Computed values

WFeRu₆ (space group P4/mmm), +1.12% shear, axes [001] and [110] by r2SCAN (remark: not the ground state) => total magnetic moment per atom 0.00 μB per atom